With DFT-PBEsol, we obtain for Sn substituting for Bi in RbKAuBi (Ama2) (1 in 8) (remark: doubtful) a net μ$_{spin}$ per cell of 0.499 μ_B and a maximum atom-resolved spin moment of 0.095 μ_B.

With BEEF-vdW, we obtain for indium at the tin position (In$_{Sn}$) (site 2 of 2) in Hf$_3$S$_5$Se$_5$Sn$_2$ (P3m1) (on 1 of 6 sublattice sites) (remark: doubtful: the moment doesn't fit the electron count, so bands are partly filled on this k-mesh) a net μ$_{spin}$ per cell of 0.768 μ_B and a maximum atom-resolved spin moment of 0.131 μ_B.

With r2SCAN+rVV10, we obtain for a neutral vacant oxygen site (Vac$_{O}$) (site 3 of 3) in betaII-lithium manganese orthosilicate (32-atom supercell) a net μ$_{spin}$ per cell of 20 μ_B and a maximum atom-resolved spin moment of 4.234 μ_B.

Calculations on Se substituting for O (3-fold site) in Na2MnTeO6 (R3) (1 in 24) with DFT-PBEsol yield a net μ$_{spin}$ per cell of 12 μ_B and a maximum atom-resolved spin moment of 2.504 μ_B.

With DFT-r2SCAN, we obtain for Si substituting for O (next to 2 Mo and 1 Ni) in wolframite-type NiMoO4 (P2/c) (1 in 32) (remark: not the ground state) a net μ$_{spin}$ per cell of 12 μ_B and a maximum atom-resolved spin moment of 1.595 μ_B.

With TASK, we obtain for gallium at the magnesium position (Ga$_{Mg}$) (site 1 of 2) in Mg$_3$MoN$_4$ (Pmn2$_1$) (on 1 of 12 sublattice sites) a net μ$_{spin}$ per cell of 1 μ_B and a maximum atom-resolved spin moment of 0.271 μ_B.

With BLYP, we obtain for Bi substituting for S in CuCNS (P63mc) (1 in 8) (remark: doubtful) a net μ$_{spin}$ per cell of 0.187 μ_B and a maximum atom-resolved spin moment of 0.046 μ_B.

Calculations on aluminum at the iron position (Al$_{Fe}$) in Fe$_2$NiPt (I4/mmm) (on 1 of 16 sublattice sites) with DFT-r2SCAN (remark: doubtful) yield a net μ$_{spin}$ per cell of 53.1 μ_B.